First-principles data

With hybrid DFT (HSE06), we obtain for pyrochlore La2Hf2O7 a theoretical band gap of 5.95 eV. In the lab, La2Hf2O7 (Fd-3m) shows a band gap of 5.6 eV (film, photoconductivity).